Calculated properties

crystal	symmetry	system	method	result
Al3N4Sc	Amm2	(010) in-plane biaxial strain of +1%	GW (G0W0@HSE06)	theoretical band gap 4.53 eV
Ba2O9SrW2	R-3m	sheared by +1.12% between the [1-100] and [0001] axes	SCAN0	theoretical Eg^dir 5.140 eV
Hg3SSe2	I-4m2	-	GGA-PBEsol	stiffness matrix element C44 21.99 GPa; Poisson's ratio (Hill) 0.377; longitudinal sound velocity vl (polycrystalline) 3.048 km s⁻¹; aggregate shear-wave velocity VS 1.356 km s⁻¹; Debye temperature ΘD from the average sound velocity 150.7 K
In6AsSb5	Pmm2	-	PET-MAD-S 1.6 (machine-learned potential)	frequency of the lowest Γ-point optical mode (negative values denote imaginary frequencies) 33.02 cm^-1; isotropic average of the lattice thermal conductivity tensor at 300 K 9.880 W m-1 K-1; isotropic average of the lattice thermal conductivity tensor at 300 K in the absence of isotopic disorder 9.914 W m-1 K-1
As2In3PTe3Zn3	Cm	-	vdW-DF2	theoretical band gap 0.00 eV
Cu2MgY	Fm-3m	-	DFT-LDA	cell volume per atom 16.9 A^3/atom
TaVMoRu	P4mm	+1.5% biaxial strain in the (100) plane, other dimensions held	r²SCAN-L	theoretical band gap 0.00 eV
AgF4H2K	I422	-	DFT-LDA	ΔEf -1.95 eV/atom